According to DFT (r2SCAN), a Σ3 (110) twist boundary in molybdenum with interstitial oxygen at position 1 has a mean segregation energy ΔE_seg per point defect of -1.61 eV, a specific grain-boundary energy of -0.52 J/m², an excess volume of 0.312 Å and a grain boundary specific resistivity of 1.157 fΩ m². According to BEEF-vdW (VASP, free layers: 3, k points: 12, layers: 6), atomic oxygen on the Sc–Sc–Zr(0001) surface has an adsorption energy of atomic oxygen at 1/4 monolayer coverage of -6.12 eV and an adsorption energy of oxygen on increasing the coverage from 1/4 to 1/2 ML of -6.10 eV. At the RPA (GPAW) level, oxygen adsorbed on a single atomic layer of molybdenum on gold (111) shows an adsorption energy of atomic oxygen at 1/4 monolayer coverage of -4.71 eV and an adsorption energy of oxygen on increasing the coverage from 1/4 to 1/2 ML of -4.55 eV. According to kinetic Monte Carlo on BEEF-vdW (VASP, hop ceiling: 0.01), the O/Ir(111) system after a total O2 exposure of 30 L at T = 200 K has an oxygen coverage of 0.51 ML. According to LDA (CP2K, on a learned potential's structure, f shell: True, mesh ang: 40, transmission mesh ang: 200), a (10-12) ruthenium grain boundary with the atom at its small-volume site removed has a grain boundary specific resistivity of 0.46 fΩ m². At the r²SCAN (our DFT code, unrelaxed, k points: 2) level, the amorphous Ti0.33(Si,Ge)0.67 contact to Si0.5Ge0.5 with Ge replaced by Al at film site 6 (neighbouring atoms 3 Ti, 1 Ge and 2 Si, sample 3) shows a bulk-to-site segregation energy of -0.45 eV and an electron barrier height shift of 0.033 eV. At the HSE06 (VASP, unrelaxed) level, B in a void of the film (site 2, with 3 Hf and 5 Si as neighbours) at a contact of amorphous Hf0.50Si0.50 on Si, sample 3 shows a bulk-to-site segregation energy of -1.07 eV and an electron barrier height shift of 0.089 eV. At the r²SCAN (VASP, relaxed) level, silicon contacted by amorphous Ti0.33Si0.67 (sample 2) with Al in place of Si at site 4 of plane 3 (4 neighboring Si atoms) shows a bulk-to-site segregation energy of -0.66 eV, an electron barrier height shift of 0.520 eV and a dopant-induced volume change ΔV of -1.05 Å³. At the HSE06+SOC level, the a-Ti0.50(Si,Ge)0.50/Si0.5Ge0.5 interface with As replacing Ge at site 3 of the amorphous film (1 Ti and 3 Ge neighbours, sample 11) shows a bulk-to-site segregation energy of -1.34 eV and an electron barrier height shift of -0.052 eV. According to HSE06+SOC, Sb for Si in plane 2 (site 4, with 4 Si as neighbours) at a contact of amorphous Mo0.33Si0.67 on Si, sample 2 has a bulk-to-site segregation energy of -1.00 eV and an electron barrier height shift of -0.231 eV. At the LDA (CP2K, on a learned potential's structure) level, a (10-11) grain boundary in ruthenium with carbon occupying interstitial position 1 shows a grain boundary specific resistivity of 0.636 fΩ m². According to DFT (r2SCAN), Se for Ge in plane 1 (site 3, with 1 Ti, 2 Ge and 1 Si as neighbours) at a contact of amorphous Ti0.33(Si,Ge)0.67 on Si0.5Ge0.5, sample 2 has a dopant-induced volume change ΔV of 4.23 Å³, a residual energy (dopant removed) of -0.00047 eV and an unsigned residual change in volume following dopant removal of 0.11 Å³. According to HSE06 (VASP), O2 on an adsorbate-free platinum monolayer supported on the ruthenium (0001) surface has an activation barrier for dissociation of O2 of 1.61 eV, a dissociative adsorption energy of O2 of -0.09 eV and a surface work function φ prior to O2 adsorption of 5.48 eV. According to the mean of r²SCAN and BEEF-vdW, O/Re(0001) (ε = +0.5%) has an adsorption energy of atomic oxygen at 1/4 monolayer coverage of -3.59 eV, an adsorption energy of oxygen on increasing the coverage from 1/4 to 1/2 ML of -3.46 eV, a differential O adsorption energy from 1/2 to 1 ML of -3.01 eV, a work-function change Δφ at 1/4 monolayer of 0.13 eV, a ν_⊥(O) at 1/4 ML of 532 1/cm and an energy cost of switching the first and second atomic layers with O on the surface of 0.00 eV per atom. At the HSE06 (our DFT code, free layers: 2, k points: 16, layers: 4) level, an O adlayer on a monolayer Rh film on Pt(111) under an imposed strain of -1.3% shows an adsorption energy of atomic oxygen at 1/4 monolayer coverage of -2.67 eV and a work-function change Δφ at 1/4 monolayer of 0.87 eV. At the DFT (r2SCAN) level, a Σ5(310) grain boundary in Ir with B in hole 1 and N in hole 2 shows an excess volume of 0.706 Å and a grain boundary specific resistivity of 0.763 fΩ m². At the HSE06 (VASP, free layers: 2, layers: 4) level, oxygen on a monolayer of Cu on Cu on Ni(111) at +3% strain shows a differential O adsorption energy from 1/2 to 1 ML of 1.79 eV. At the HSE06 (our DFT code, free layers: 2, layers: 4) level, atomic oxygen on the Au(111) surface shows an adsorption energy of atomic oxygen at 1/4 monolayer coverage of 0.24 eV and a work-function change Δφ at 1/4 monolayer of 0.47 eV. According to LDA (SIESTA, on a learned potential's structure, single-ζ), a Σ19(116) grain boundary in Cu with O for its tight atom has a grain boundary specific resistivity of 0.36 fΩ m². According to r²SCAN (our DFT code, on a learned potential's structure, mesh ang: 32), the Rh Σ11(113) grain boundary with C substituted at the tight site has a mean segregation energy ΔE_seg per point defect of 0.59 eV and a specific grain-boundary energy of 1.27 J/m². According to r²SCAN (VASP, on a learned potential's structure, cutoff ev: 450, mesh ang: 32, semicore: True), the Rh Σ19(331) grain boundary co-doped with S in interstitial position 1 and N on the roomy Rh site has a mean segregation energy ΔE_seg per point defect of -0.97 eV. At the CCSD(T) (PySCF, basis: cc-pV(T+d)Z) level, the insertion of SiCl(SiH3) into H3Si-NH2 shows a prereactive complex binding energy of 89.61 kJ/mol. At the r²SCAN (VASP, on a learned potential's structure, mesh: 2, spin orbit: False) level, an elementary Se diffusion step along Si⁰→Si²⁺→Ge (Ge-for-O substitution) at the interface of SiO2 with (001)-oriented silicon (model B, entry 45, 2.33 Å Si–Si bond, 149° Si–O–Si angle) under an applied strain of +1.0% shows an E_form vs. the atom in crystalline Si of -1.34 eV. At the DFT (r2SCAN) level, As for Si in plane 5 (site 4, with 4 Si as neighbours) at a contact of amorphous Ti0.50Si0.50 on Si, sample 14 shows a dopant-induced volume change ΔV of 3.65 Å³, a residual energy (dopant removed) of 0.00070 eV and an unsigned residual change in volume following dopant removal of 0.18 Å³. According to hybrid DFT (HSE06), B hopping along Si⁰-Si³⁺-S(for O) at a Si(110)/SiO2 interface, model A (entry 1: Si-Si 2.33 Å, Si-O-Si 125°) at -3.0% strain with charge +1 has a net energy change on hopping of -0.470 eV. According to hybrid DFT (HSE06), Bi hopping along Si⁰-Si²⁺-O at a Si(001)/SiO2 interface, model B (entry 60: Si-Si 2.37 Å, Si-O-Si 158°) has an E_form vs. the atom in crystalline Si of 1.17 eV. At the DFT (r2SCAN) level, the Mo Σ9(114) GB with interstitial S (site 1), interstitial C (site 3) and substitutional S (small-volume site) shows a mean segregation energy ΔE_seg per point defect of -2.16 eV, an excess volume of 1.57 Å and a grain boundary specific resistivity of 1.704 fΩ m². According to r²SCAN (our DFT code, on a learned potential's structure, mesh ang: 32), a Σ13(510) Mo grain boundary with C at interstitial site 1 has a mean segregation energy ΔE_seg per point defect of -2.31 eV and a specific grain-boundary energy of 0.5 J/m². According to DFT (r2SCAN), the Ru(11-21) GB with S_i at sites 1 and 2 and S_Ru at the large-volume site has a mean segregation energy ΔE_seg per point defect of -1.86 eV and an excess volume of 2.00 Å. According to a tunnelling model on HSE06+SOC, silicon contacted by amorphous Ti0.50Si0.50 (sample 14) with B in place of Si at site 1 of plane 2 (4 neighboring Si atoms) has a common logarithm of the specific contact resistance ρ_c in Ω·cm² of -8.65. According to HSE06 (VASP, on relaxed structures, arrangements: 3, test path: True), Se migration along Si⁴⁺-O-Si⁴⁺ in amorphous SiO2 (model B, across site 16, Si-O-Si angle 130°) under -2.1% strain has a migration barrier height ΔE_m of 0.99 eV. At the the mean of r²SCAN and BEEF-vdW level, oxygen chemisorbed on a one-atom-thick aluminum overlayer on osmium on the (111) face of iridium shows an adsorption energy of atomic oxygen at 1/4 monolayer coverage of -4.84 eV, an adsorption energy of oxygen on increasing the coverage from 1/4 to 1/2 ML of -4.78 eV, a differential O adsorption energy from 1/2 to 1 ML of -4.92 eV, a work-function change Δφ at 1/4 monolayer of 0.28 eV, a ν_⊥(O) at 1/4 ML of 480 1/cm and an energy cost of switching the first and second atomic layers with O on the surface of 0.97 eV per atom.